Simulation summary

formula & symmetry & system & theory & remark & result \\
\hline
Ti4MoPt3 & P4/mmm & - & DFT-r2SCAN & - & average DOS within approximately ±0.2 eV of the Fermi level 1.001 states/eV per atom \\
Ga$_2$In$_4$LaPt & P4/mmm & biaxially strained by +3% in the (001) plane & DFT (LDA) & - & average DOS within approximately ±0.2 eV of the Fermi level 0.370 states/eV per atom \\
Sr2FeMoSe6 & Fm-3m & - & r²SCAN+rVV10 & - & average DOS within approximately ±0.2 eV of the Fermi level 0.698 states/eV per atom; spin polarization P close to the Fermi level 9.62 %; maximum atom-resolved spin moment 3.382 μ_B \\
molybdenum diphosphide (MoP$_2$) & Cmc2$_1$ & pressure: 12 GPa & DFT-r2SCAN & - & average DOS within approximately ±0.2 eV of the Fermi level 0.148 states/eV per atom \\
Al$_2$Co$_3$Ni & Cm & biaxially strained by +0.8% in the (100) plane & DFT-PBEsol & - & average DOS within approximately ±0.2 eV of the Fermi level 1.095 states/eV per atom; spin polarization P close to the Fermi level -38.27 %; maximum atom-resolved spin moment 1.091 μ_B; strain energy 0.274 meV/atom; average in-plane stress (tensile positive) 0.467 GPa \\
CdPd$_2$Y$_3$ & P4/mmm & - & DFT-r2SCAN & - & average DOS within approximately ±0.2 eV of the Fermi level 0.614 states/eV per atom \\
Y2BiC2 & I4/mmm & on the lattice of Y2BiO2 & WC & - & average DOS within approximately ±0.2 eV of the Fermi level 0.749 states/eV per atom \\
IrMnNiTa & Pmmm & with the lattice vectors of VMnIrNi & DFT-PBEsol & - & average DOS within approximately ±0.2 eV of the Fermi level 0.687 states/eV per atom; ⟨v$_F$⟩ 3.744 10⁵ m/s; spin polarization P close to the Fermi level 3.66 %; maximum atom-resolved spin moment 1.260 μ_B; E$_{MAE}$ (easy axis > 0) -0.166 meV/atom; K$_u$ -2.218 MJ/m³ \\
MgMo$_3$ & Pm$\bar{3}$n & with the lattice vectors of Mo$_3$Zn & HISS & - & average DOS within approximately ±0.2 eV of the Fermi level 0.623 states/eV per atom; single-crystal elastic constant C11 482.4 GPa; single-crystal elastic constant C12 156.6 GPa; ν (Hill average) 0.370; polycrystalline P-wave velocity 6.438 km/s; S-wave velocity of the polycrystalline material 2.922 km/s \\
Ga$_2$Ni & P4/mmm & - & DFT-HSE06 & - & average DOS within approximately ±0.2 eV of the Fermi level 0.337 states/eV per atom; ⟨v$_F$⟩ 9.736 10⁵ m/s \\
As$_2$Au$_2$BaPb & P$\bar{3}$m1 & biaxially strained by +0.8% in the (11$\bar{2}$0) plane & DFT-PBEsol & - & average DOS within approximately ±0.2 eV of the Fermi level 0.169 states/eV per atom; strain energy 0.902 meV/atom; average in-plane stress (tensile positive) 0.763 GPa \\
Co4PtAl5 & P4/mmm & +1.6% biaxial strain in the (001) plane & DFT-HSE06 & - & average DOS within approximately ±0.2 eV of the Fermi level 0.133 states/eV per atom \\
AlNi$_6$Ti & Pmm2 & - & DFT (LDA) & - & average DOS within approximately ±0.2 eV of the Fermi level 0.799 states/eV per atom \\
Pd$_4$TaV$_3$ & Pmm2 & - & DFT-PBEsol & - & average DOS within approximately ±0.2 eV of the Fermi level 0.874 states/eV per atom \\
AlCo & Pnma & - & DFT-PBEsol & - & average DOS within approximately ±0.2 eV of the Fermi level 0.896 states/eV per atom \\
BaFeLaMg$_2$ & P4/mmm & biaxially strained by -2% in the (001) plane & AM05 & - & average DOS within approximately ±0.2 eV of the Fermi level 0.883 states/eV per atom \\
Ba$_2$CaRuSe$_6$ & I4/m & biaxially strained by +2.4% in the (001) plane & DFT-r2SCAN & - & average DOS within approximately ±0.2 eV of the Fermi level 0.535 states/eV per atom; spin polarization P close to the Fermi level -45.61 %; maximum atom-resolved spin moment 0.899 μ_B; strain energy 12.00 meV/atom; average in-plane stress (tensile positive) 1.883 GPa \\
CoPt3Ni4 & Imm2 & +1% biaxial strain in the (100) plane & DFT-PBEsol & - & average DOS within approximately ±0.2 eV of the Fermi level 1.318 states/eV per atom; spin polarization P close to the Fermi level -60.68 %; maximum atom-resolved spin moment 1.911 μ_B; strain energy 1.991 meV/atom; average in-plane stress (tensile positive) 2.651 GPa \\
S$_5$SeSn$_2$V & P3m1 & - & DFT (LDA) & - & average DOS within approximately ±0.2 eV of the Fermi level 0.249 states/eV per atom; spin polarization P close to the Fermi level 88.37 %; maximum atom-resolved spin moment 1.084 μ_B \\
SmCoGe & P4/nmm & on the lattice of SmCoSi & mBEEF & - & average DOS within approximately ±0.2 eV of the Fermi level 1.736 states/eV per atom; spin polarization P close to the Fermi level 72.18 %; maximum atom-resolved spin moment 5.644 μ_B \\
Al$_4$AuNi & P3m1 & - & MS-B86bl & doubtful & average DOS within approximately ±0.2 eV of the Fermi level 0.358 states/eV per atom \\
AsAu$_2$Cu & P4/mmm & - & MS0 & - & average DOS within approximately ±0.2 eV of the Fermi level 0.280 states/eV per atom \\
Cr$_3$Ge$_2$V$_3$ & R32 & biaxially strained by +1.6% in the (0001) plane & DFT-r2SCAN & - & average DOS within approximately ±0.2 eV of the Fermi level 0.494 states/eV per atom; strain energy 7.798 meV/atom; average in-plane stress (tensile positive) 6.246 GPa \\
Au$_3$Ga$_2$Ni$_3$ & Pmmm & - & r²SCAN+rVV10 & - & average DOS within approximately ±0.2 eV of the Fermi level 0.438 states/eV per atom \\